We ran MVS on ordered RbLiSe0.5Te0.5 in P4mm, No. 99 (remark: doubtful) and found that its hole mass (harmonic mean over directions) is 0.912 m_e.

When TaRhAuMn in I-4m2, No. 119 (fixed TaRhNiMn cell) is calculated with PBEsol, the theoretical band gap is 0.00 eV.